First-principles data

Q: What does HSE06 give for an O vacancy with added H and OH near the interface of SiO2 on Si(001) (model 2) (in the silicon, 0.8 Å away from interface 1) (remark: one site in one model; shallow levels aren't counted; a lower structure may be missing)?
A: The most stable charge state over the full Si bandgap is 0.00 e.